DFT results

hexagonal Ca2BiH (No. 187), at 6 GPa
functional: LDA
directional harmonic mean hole mass ⟨1/mh*⟩⁻¹: 0.860 m₀

monoclinic TiSi3O8 (No. 12)
functional: PBEsol
directional harmonic mean hole mass ⟨1/mh*⟩⁻¹: 1.476 m₀

Mn2P2O7 (P21/c), -1.6% biaxial strain in the (001) plane
functional: RPBE
remark: not the ground state
directional harmonic mean hole mass ⟨1/mh*⟩⁻¹: 1.697 m₀
largest atomic spin magnetic moment: 4.563 Bohr magnetons

trigonal Mo2S3Te (No. 156)
functional: r²SCAN+D3(BJ)
remark: doubtful: the gap is so narrow that the bands may be inverted
directional harmonic mean hole mass ⟨1/mh*⟩⁻¹: 0.970 m₀

cubic Ba2AgSb (No. 225), +1% (110) biaxial strain
functional: r2SCAN
remark: doubtful
directional harmonic mean hole mass ⟨1/mh*⟩⁻¹: 0.205 m₀

Ag2VNbO6 (Fm-3m)
functional: vdW-DF
directional harmonic mean hole mass ⟨1/mh*⟩⁻¹: 1.596 m₀

orthorhombic CaSrSn2O6 (No. 25)
functional: r²SCAN+rVV10
remark: doubtful
directional harmonic mean hole mass ⟨1/mh*⟩⁻¹: 1.458 m₀

tetragonal Zn3S2Se (No. 119), -1% (001) biaxial strain
functional: r2SCAN
directional harmonic mean hole mass ⟨1/mh*⟩⁻¹: 0.368 m₀
E_strained − E_unstrained: 1.290 meV per atom
average in-plane stress (tensile positive): -0.954 GPa

ScCu2InO4 (P-3m1)
functional: PBE
remark: doubtful
directional harmonic mean hole mass ⟨1/mh*⟩⁻¹: 2.847 m₀

orthorhombic LaTaO4
functional: r2SCAN
remark: doubtful
directional harmonic mean hole mass ⟨1/mh*⟩⁻¹: 2.570 m₀

CaH2O2, nanosheet, same cell size and shape as CdH2O2
functional: LDA+U
directional harmonic mean hole mass ⟨1/mh*⟩⁻¹: 1.216 m₀

orthorhombic LaBiAl2O6 (No. 44)
functional: PBEsol
remark: doubtful
directional harmonic mean hole mass ⟨1/mh*⟩⁻¹: 2.149 m₀